DFT results

Within r2SCAN+rVV10, LiPaI6 (space group C2) is found to have an average volume per atom of 40.1 Å³ per atom.

Within r²SCAN, Pd8Al2Bi (space group Cm) is found to have an average volume per atom of 16.0 Å³ per atom.

ordered Rb1.5Li0.5CeSe3 (space group C2/m) was studied in r2SCAN+rVV10, where its average volume per atom equals 30.7 Å³ per atom.

PdZn2 (space group Cmm2) was studied in r²SCAN, where its average volume per atom equals 14.0 Å³ per atom.

Within r2SCAN+rVV10, Rb2K3O3 (space group Cm) is found to have an average volume per atom of 28.3 Å³ per atom.

Within r²SCAN, Ti2Fe2RhPtGa2 (space group P-4m2) is found to have an average volume per atom of 13.6 Å³ per atom.

Within r2SCAN+U+rVV10, CsKMoBr6 (space group P312) is found to have an average volume per atom of 40.5 Å³ per atom.

Hf3Fe2Ni (space group P4/mmm) was studied in r²SCAN, where its average volume per atom equals 15.7 Å³ per atom.

Within r²SCAN, Mo2Co (space group I4/mcm) is found to have an average volume per atom of 13.9 Å³ per atom.

Within r²SCAN, La2CuAu3Ga4 (space group P-4m2) is found to have an average volume per atom of 20.3 Å³ per atom.

Within r²SCAN, Am2O(PO4)2 (space group Cmce) is found to have an average volume per atom of 15.1 Å³ per atom.

Within r²SCAN, Ho5YN6 (space group C2/m) is found to have an average volume per atom of 14.3 Å³ per atom.